Calculated properties

compound  method  300 °C reverse rate constant per site at unit coverages, log10(k/s⁻¹)  log10 of the fraction of gas-phase collisions with the surface that lead to reaction at 300 °C
dissociation of adsorbed AlHF₂ into adsorbed AlHF and F on Mo(110)  harmonic transition-state theory on RPBE//rev-vdW-DF2  11.8  0.0